Calculated properties

Within PET-OMAD-S+D3(BJ) (machine-learned potential), Rb₂Li₄Br₅Cl [C2] is found to have a B_0 of 24 GPa.
A (101̄1) slab of TaW₂Mo₂ [R3̄m] (11.2 Å thick film) was studied in HISS, where its work function equals 3.60 eV.
Within r2SCAN, Ga-site Ge (Ge_Ga) in MAX-phase Ti₂GaN (on 1 of 8 sublattice sites) is found to have a unit-cell edge length a of 2.994 Å, a c lattice constant of 13.25 Å, an average distance from the impurity site to the 12 nearest atoms of 2.872 Å and a ΔV/V (per-atom volumes) of -0.268 %.
LaAgMoWO₈ [I4̄] was studied in PBEsol (remark: doubtful), where its electron effective mass equals 1.95 m_0.
A (001) slab of NaMnSi₂O₆ clinopyroxene (10.4 Å thick film) was studied in r2SCAN, where its nearest-neighbor distance averaged over all atoms equals 1.685 Å, its film thickness measured between the outermost atomic centers equals 10.05 Å and its shortest interatomic distance equals 1.558 Å.
Cl substituting for Se (site 1 of 2) in SrCa5Se6 [C2/m] (1 in 18) was studied in r2SCAN (remark: doubtful), where its substitution energy E_sub equals 0.68 eV.
A (101) slab of Hf₄InSn [P4/mcc] (8.6 Å thick film) was studied in r2SCAN, where its work function equals 3.83 eV.
S-site N (N_S) in galena (lead sulfide) (on 1 of 16 sublattice sites) was studied in PET-MAD-S 1.6 (machine-learned potential), where its substitution energy E_sub equals 3.10 eV.